Calculated properties

crystal & space group & theory & result \\
\hline
BaRu$_{4}$Ge$_{4}$ & I4/m & r²SCAN & shear modulus 51.7 GPa; Young's modulus 138 GPa; Poisson ratio 0.34; density 8.35 g/cm³; hydrostatic bulk modulus 142 GPa; universal anisotropy index 1.2 \\
Lu$_{2}$Pd$_{2}$O$_{7}$ & Fd-3m & r²SCAN & electrons per atom (filled shells, O 2p) 4.9; band centre from the valence band top (filled shells, O 2p) -2.82 eV \\
K$_{3}$Li$_{2}$CuF$_{8}$ & P-3m1 & r²SCAN & nearest neighbours (Li–F) 1.71 Å; nearest neighbours (Cu–F) 1.89 Å; nearest neighbours (K–F) 2.42 Å \\
La$_{2}$PdPt$_{3}$Al$_{4}$ & P-4m2 & r²SCAN & absorption of a small sphere in water (400 to 700 nm) 27 μm²/μm³; absorption of a small sphere in water (700 to 1350 nm) 5.7 μm²/μm³ \\
TlAuCl4 & C2/c & r2SCAN+rVV10 shifted to the HSE06 gap & refractive index at long wavelengths 2.13; electronic permittivity 4.55; refractive index at 589 nm 2.27; birefringence at long wavelengths 0.175; birefringence at 589 nm 0.224; onset of direct absorption at 1 per μm 2.55 eV \\
h-YbMnO$_{3}$ & - & r2SCAN+U & mean Bader basin volume (Yb) 11.8 Å³; mean Bader basin volume (Mn) 9.2 Å³; mean Bader basin volume (O) 13.1 Å³ \\
SrPdO$_{3}$ & P6$_{3}$mc & r²SCAN & distance to the next valence band 0.17 eV \\
ZnGa$_{2}$Te$_{4}$ & P-42m & r2SCAN shifted to the HSE06 gap with spin–orbit coupling & calculated onset above band gap 0.22 eV; onset of direct absorption at 10 per μm 2.31 eV; direct absorption at 589 nm 5.7 per μm; efficiency of an ideal solar cell 0.5 μm thick by direct absorption 26.3 % \\
SrCaMgSbAs & Cmc2$_{1}$ & r2SCAN+rVV10 & calculated least direct gap with spin-orbit coupling 1.33 eV \\
Na$_{3}$Ba$_{2}$UO$_{6}$ & C2/m & r2SCAN+U & calculated least direct gap 2.43 eV; calculated band gap with spin-orbit coupling 2.27 eV \\
CsZnAs & P-6m2 & r2SCAN+rVV10 & volume 30 Å³/atom \\
Ta$_{2}$NbB$_{6}$ & P6/mmm & r²SCAN & unscreened plasma energy of free electrons 8.64 eV; least unscreened plasma energy over polarisations 8.56 eV; lowest plasmon 23.71 eV; plasmonic quality −ε1/ε2 at 633 nm 0.82; sunlight absorbed by an opaque piece 23 %; daylight through a 10 nm film 22 % \\
CoNi$_{5}$Pt$_{2}$ & I4/mmm & r²SCAN & reflectance (450 nm) 64 %; reflectance (550 nm) 69 %; reflectance (633 nm) 73 %; reflectance (650 nm) 73 % \\
ordered K$_{0.6}$Na$_{0.4}$I & Immm & r2SCAN+rVV10 & formation energy -1.6 eV/atom \\
formic acid (CH$_{2}$O$_{2}$) & - & r2SCAN+rVV10 shifted to the HSE06 gap & refractive index at long wavelengths 1.53; electronic permittivity 2.34; refractive index at 589 nm 1.54; birefringence at long wavelengths 0.206; birefringence at 589 nm 0.216; Abbe number 65 \\
Zr$_{4}$IrC$_{2}$ & Cmcm & r²SCAN & bulk modulus 183 GPa \\